Simulation summary

We ran HSE06 on a near-interface H interstitial at Al2O3 on In0.5Ga0.5As(110) (0.2 Å into the amorphous Al2O3 from interface 2, the lower (110) face of In0.5Ga0.5As against Al2O3, bonded to 1 As at charge +1, bonded to 1 Al + 1 Ga at charge -1, Fermi level at the VBM of In0.5Ga0.5As, against H2 molecules) (remark: one site in one model; the H stays a proton, with its electrons on the stack's own atoms; not checked against measurements) and found that its E_f (q = 0) is 0.77 eV.
We ran r²SCAN ΔSCF on a Zn atom (neighbours O at 1.96, 2.03, 2.05 and 2.25 Å; H at 1.77 Å; nearest metal In at 2.95 Å; 1.77 Å from the defect) at an O vacancy holding one H (charge -1; as H on metal; the missing O was bonded to 2 In, 1 Ga and 1 Zn; nearest metals In at 1.8 Å, Zn at 1.9 Å, Ga at 2.3 Å, In at 2.6 Å and Zn at 3.0 Å) in amorphous-phase InGaZnO4 (remark: not checked against measurements; a learned potential made the glass; it may ionize in a larger cell; metals trap two of the electrons, and in HSE06 such forms are almost never as stable as charge +1; without the cell's charged background, about 0.2 eV higher per unit of positive charge) and found that its zinc 2p core-level binding energy minus its mean value in the film without defects is -0.51 eV.
We ran rev-vdW-DF2 on the band of the wag of H bonded to Ru and Si (the higher in wavenumber of 2 such; one mode per cell) at the reacting site before the step SiH3* → SiH2* + H* (earlier: SiH4 dissociates at its bond to H) on bare (0001)-oriented Ru (1.0 nm² cell) (remark: not checked against measurements; other bonds also changed, which the equation doesn't show) and found that its infrared band strength per cell for out-of-plane polarisation is 0.0 km/mol.
We ran rev-vdW-DF2 on an ordered monolayer of the alcohol C18H38O (R-OH → RO* + H*, R = octadecyl, H* on a surface anion) on clean AlN(10-10) surface (4.32 molecules per nm², 2 per cell) (remark: not checked against measurements) and found that its ΔE_rxn per molecule (vs uncoated surface + gas, negative if favourable) is -4.57 eV and its grafting energy per unit area from the vapour onto the ungrafted surface (negative = favourable) is -19.7 eV/nm².
We ran detailed balance with unit sticking on rev-vdW-DF2 on Al(CH3)Cl2 adsorbed on Al-terminated Ni2Al3(10-11) (remark: this method missed its lab check on binding energies) and found that its log10(k_des/s⁻¹) at 200 °C is -7.4, its log10(k_des/s⁻¹) at 300 °C is -3.2 and its log10(k_des/s⁻¹) at 400 °C is -0.2.
When a Ga vacancy with 3 added H near the amorphous SiO2/amorphous InGaZnO4 interface (2.6 Å into the amorphous InGaZnO4 from interface 1) is calculated with r²SCAN (remark: one site in one model; shallow levels aren't counted; includes a wider rearrangement of the stack), the q(E_F = E_VBM), a-InGaZnO4 is 2 e and the stable charge q with the Fermi energy at the amorphous InGaZnO4 conduction-band edge is 0.00 e.
We ran r²SCAN+rVV10 on a surface Si atom (bonded to 6 Ni and Si, and to Ti of the adsorbate; 1.4 Å below the adsorbate-free surface's top heavy atom) beside reacted TiI4 (split into I2Ti (on Ni and Si), I (on Si) and I (on Ni)) on bare NiSi(010), in the setting Pnma, whose b is the shortest axis (coverage 0.89 per nm²) (remark: the thin slab distorts; the surface is metastable, as it has a lower form; other products may be lower) and found that its distance from Si to its nearest bonded Ni neighbour is 2.31 Å, its distance from Si to its farthest bonded Ni neighbor is 2.42 Å, its Si-Si bond distance is 2.60 Å and its Si–Ti bond length to the adsorbate is 2.82 Å.
We ran r²SCAN on substitutional Mg on Ti sites at the (131) twin boundary of C54-TiSi2 (substituting on the most compressed Ti site, one solute atom per 0.73 nm², with a the shortest axis and c the longest) (remark: not checked against measurements) and found that its ΔE_seg from a substitutional site in bulk TiSi2 (negative = attractive) is 0.16 eV.
We ran rev-vdW-DF2 on an ordered monolayer of the amine C6H7N (R-NH2 → RNH2*, R = phenyl) on bare tetragonal SrTiO3(001), SrO-ended (4.95 molecules per nm², 3 per cell) (remark: not checked against measurements; protons moved, so the layer isn't quite the equation's product) and found that its ΔE_rxn per molecule (vs uncoated surface + gas, negative if favourable) is -0.99 eV and its grafting energy per unit area from the vapour onto the ungrafted surface (negative = favourable) is -4.9 eV/nm².
When a C atom (bonded to H and 2 C, and to W of the surface; C-C 1.47 to 1.49 Å, C-surface W 2.11 Å) of intact adsorbed Mo(C6H6)2 on bare W(110) (coverage 0.88 per nm²) is calculated with r²SCAN on r²SCAN+rVV10 geometries (remark: partly dissociated, with a bond stretched by over 18%), the ground-state Bader charge of C is -0.27 e, the Bader charge of C with the core hole (hole charge included) is -1.17 e and the extra electrons in the adsorbate's Bader volumes with the core hole relative to the ground state (overestimate of charge transfer) is 0.89.
We ran DD-r²SCAN on Li on Ga's site next to O on N's site in wurtzite GaN (P63mc) (net spin 1 μB at charge 0 and 0 μB at charge -1) (remark: such values missed their lab check) and found that its 1D effective phonon energy ħΩ, charge 0, 0/-1 CCD is 36 meV, its E(q = -1, R_eq of q = 0) − E(q = -1, R_eq of q = -1) is 0.87 eV, its Huang–Rhys factor for lattice relaxation after the charge-state change 0 → -1, evaluated in charge state -1 is 18, its 1D effective phonon energy ħΩ, charge -1, 0/-1 CCD is 45 meV and its free-to-bound emission linewidth at 0 K (electron capture in charge state 0) is 0.48 eV.
We ran r²SCAN+rVV10 on a C atom (bonded to N and 2 C; one of 2 alike) of intact adsorbed benzotriazole on bare, unpassivated (-111) surface of the monoclinic polymorph of HfO2 (coverage 0.76 per nm²) (remark: at best metastable, as a reacted form is lower) and found that its bond length d(C-N) is 1.37 Å, its shortest C–C bond length is 1.40 Å, its longest C–C bond length is 1.41 Å and its height z (z = 0 at the top heavy atom of the adsorbate-free surface) is 1.8 Å.
When a neutral Bi atom on Ge's site in (2×1) phase of H-covered Ge(001) (1.28 nm² cell) is calculated with RPBE//r²SCAN+rVV10 (remark: r2SCAN+rVV10 missed its lab check; includes a rearrangement of the surface), the energy of the atom in the outermost layer relative to the ninth layer is -0.19 eV.
When the reaction (EtCp)* → cyclo[C(CHCH3)CHCHCHCH]* + H* on Al-terminated NiAl(100) is calculated with rev-vdW-DF2, the transition-state C–H bond length for the bond being broken is 1.71 Å, the magnitude of the imaginary vibrational wavenumber at the saddle point, slab kept rigid is 822 cm⁻¹, the net charge on the adsorbate at the saddle point (Bader partitioning) is -2.79 e and the ZPE correction to E_a,fwd is -0.21 eV.
When the gas-phase ligand-exchange reaction InCl3 + SiF4 → InCl2F + SiClF3 is calculated with r²SCAN-D4//ωB97X-D3(BJ) (remark: not checked against measurements), the enthalpy of reaction at 298 K is 107.5 kJ mol⁻¹.
When an O atom (bonded to 4 In; 2.70 Å from the defect) at an O vacancy holding two H (charge +2; as one H on metal and a hydroxyl; the missing O was bonded to 1 In, 2 Ga and 1 Zn; nearest metals Ga at 1.7 Å, Zn at 2.0 Å, In at 2.2 Å, Ga at 2.9 Å and In at 3.8 Å) in amorphous mixed oxide of indium, gallium and zinc in the atomic proportions 2:1:1 is calculated with HSE06 on r²SCAN geometries (remark: such values missed their lab check; a learned potential made the glass), the ¹⁷O quadrupolar coupling constant C_Q is -1.51 MHz.
When W_5 on clean rutile TiO2(110) (lowest flat-lying form) is calculated with r²SCAN+rVV10 (remark: depends on the slab's thickness; the flat form isn't level), the shortest W-W distance in the cluster is 2.39 Å, the nearest-neighbour distance to surface O is 1.98 Å, the total Bader charge of the cluster is 3.07 e, the Σm_Hirshfeld over the cluster atoms (spin only) is 0.0 μ_B and the E_adh (vs. isolated cluster at its as-adsorbed geometry, positive if bound) is 13.73 eV.
When gaseous PCl2(NiPr2) (name: dichloro(diisopropylamino)phosphine) is calculated with ωB97M-V//ωB97X-D3(BJ) (remark: not checked against measurements), the vertical ionization potential is 8.85 eV, the EA_adiab is 0.77 eV and the E(neutral) − E(anion) at the anion's equilibrium geometry is 3.19 eV.
When the band of the C-C stretch of CH bonded to two C, Ir and Pt (mixed with the C-C stretch of CH bonded to two C and Pt; bend of CH bonded to two C, Ir and Pt; one mode per cell) at the reacting site after the step Pt(MeCp)Me3 → C9H15Pt* + H* (Pt(MeCp)Me3 dissociates at a C-H bond of the ring's methyl) on Ir(111), with a quarter layer of O in fcc hollows (2×2) (1.0 nm² cell) is calculated with rev-vdW-DF2 (remark: not checked against measurements; the product may have lower forms), the infrared band strength per cell for out-of-plane polarisation is 1.0 km/mol.
We ran HSE06 on Ca on Zn's site in ZnTe (F-43m) (with the pure elements as reservoirs) (remark: not checked against measurements) and found that its formation energy with the Fermi level at midgap is -0.98 eV, its q minimizing the formation energy E_f(q) at E_F = E_g/2 above the VBM is 0.00 e and its defect formation energy at the valence band maximum (q = 0) is -0.98 eV.
When the product complex of the gas-phase ligand exchange Ti(N(CH3)2)2Cl2 + AlCl3 → Ti(N(CH3)2)Cl3 + Al(N(CH3)2)Cl2 (singlet) is calculated with ωB97X-D3(BJ), the entropy relative to the separated reactants at 298 K and 1 bar is -204.9 J/(mol K) and the sum of Hirshfeld atomic charges Σq over the fragment from reactant 1 is 0.15 e.
We ran r²SCAN on an O atom (bonded to 3 Ga; 2.76 Å from the defect) at an O vacancy holding one H (charge -1; as H on metal; the missing O was bonded to 3 Ga; nearest metals Ga at 1.8 Å, Ga at 1.8 Å, Ga at 2.6 Å, Ga at 3.4 Å and Ga at 3.5 Å) in amorphous In-Ga oxide (In:Ga = 1:5) (remark: such values missed their lab check; a learned potential made the glass; metals trap two of the electrons, and in HSE06 such forms are almost never as stable as charge +1; includes a lasting rearrangement of the glass) and found that its ¹⁷O quadrupolar coupling constant C_Q is 5.56 MHz and its asymmetry parameter of the nuclear quadrupole interaction is 0.21.
We ran r²SCAN on HSE06 geometries on Cd replacing Ga in β-gallium(III) oxide (C2/m) (charge 0, spin 1/2, on the Ga site with 6 O at a mean 2.00 Å, about C1 symmetry, nucleus: O with 3 Ga at 1.85 to 2.05 Å and 1 Cd at 2.21 Å, 3.07 Å from the atom with the most spin) (remark: in a test radical the isotropic part was over 25% off the all-electron value) and found that its isotropic part of the ¹⁷O hyperfine tensor is -5.57 MHz and its A_dip(¹⁷O) (A∥ = A_iso + 2A_dip) is -8.37 MHz.
When Ni substituting for Mo at the coincidence interface of tetragonal MoSi2(110) with Ti-terminated TiN(111) (one solute atom per 0.71 nm², matched at 4:9 surface cells, rotated by 0.1°, TiN strained by 0.9% and 0.6%) is calculated with PBEsol (remark: the same calculation in r2SCAN missed its lab check; an idealized interface, with no sites tried inside the TiN; the conductor would break within itself first), the Δ(2γ_int) per solute atom in the Rice-Wang model, solute on the TiN fracture surface (negative = embrittling) is 1.91 eV.
We ran rev-vdW-DF2//r²SCAN+rVV10 on the reaction HBr(g) → HBr(surface, split or whole) on (010) surface of α-MoO3 with 1.5 HBr per nm² adsorbed on the clean surface (1.29 nm² cell) (remark: not checked against measurements; the slab may be too thin) and found that its mean reaction energy between zero coverage and this coverage is -0.18 eV.
We ran HSE06 on interstitial Ni in BiSbTe3 (P2/m) (an ordered alloy) and found that its shortest Ni–Te bond length, q = +2 is 2.77 Å, its shortest Ni–Te bond length, q = +1 is 2.61 Å and its shortest Ni–Sb bond length, q = 0 is 2.55 Å.
We ran r²SCAN on HSE06 geometries on B on C's site next to Ga on Si's site in 4H-SiC (P63mc) (4H polytype, charge -1, spin 1/2, on the hexagonal site of Si and the quasi-cubic site of C, about Cs symmetry, nucleus: Si with 3 C at 1.89 to 1.90 Å and 1 B at 1.91 Å, 1.91 Å from the atom with the most spin) and found that its atomic spin population (Voronoi partitioning) is 0.009 electrons.
We ran r²SCAN on an O atom (bonded to 2 In and 1 Ga at 1.86 to 2.09 Å) in amorphous In-Ga-Zn oxide (In:Ga:Zn = 1:2:1) (defect-free, quenched sample 8) (remark: such values missed their lab check; a learned potential made the glass; the sign means little, as η is near 1) and found that its ¹⁷O quadrupolar coupling constant C_Q is 4.79 MHz and its asymmetry parameter of the nuclear quadrupole interaction is 0.97.
When the sublimation 1/2 Zn2(C17H32N3)2(Et)2(s) → ZnC19H37N3(g) (C17H32N3 has SMILES CCN(CC)C(=NC1CCCCC1)[N-]C1CCCCC1) (molecular crystal, space group P-1) is calculated with rev-vdW-DF2 (remark: this method missed its lab check on differences between like compounds; this functional's sublimation energies depend on the pseudopotentials), the vibrationless sublimation energy Δ_subE at 0 K is 165.7 kJ mol⁻¹ and the molar enthalpy of sublimation at T = 298 K is 162.5 kJ mol⁻¹.
We ran r²SCAN with a full core hole on an O atom (of a hydroxyl; neighbours Ga at 1.89 Å (which has 5 O), In at 2.22 Å (6 O); H at 0.995 Å; 0.99 Å from the defect) at interstitial H (charge +1; as a hydroxyl; nearest metals Ga at 2.4 Å, Ga at 2.5 Å, In at 2.6 Å, In at 2.9 Å and In at 3.1 Å) in amorphous In-Ga oxide (In:Ga = 1:2) (1 eV broadening, energy scale calibrated to ZnO's measured peak) (remark: not checked against measurements; a learned potential made the glass) and found that its absolute height of the 1st of 2 peaks in the oxygen K-edge absorption spectrum is 0.76 Mb and its σ_abs at O K-edge peak 2 of 2 is 1.72 Mb.
When Co(CH2CHCH2)(CO)3* → Co(CO)3* + CH2CHCH2* on Si-terminated CoSi2(111) with 5.4 CH3 nm⁻² preadsorbed (1.49 nm² cell) is calculated with optB88-vdW//rev-vdW-DF2 (remark: the same calculation in rev-vdW-DF2 missed its lab check on clean surfaces' barriers; the barrier may be far too high, as the path may not begin at the reactant's lowest pose; the surface itself rearranges; a lower path may have been missed), the E_TS relative to the gas-phase reactant is 0.11 eV.
We ran r²SCAN+rVV10 on the reaction Si2H6(g) → SiH3* + SiH3* (dissociative adsorption) at the two atoms of one dimer (bare As and bare As) on clean GaAs(001)-β2(2×4) (the dimer is a top one, 2.55 nm² cell) (remark: this method missed its lab check on barriers) and found that its surface reaction barrier from the adsorbed reactant, E_act is 2.10 eV, its apparent activation energy (TS relative to the separated reactants) is 1.59 eV, its E_a,rev is 0.74 eV and its overall energy barrier (largest rise from any state to a later one) is 2.10 eV.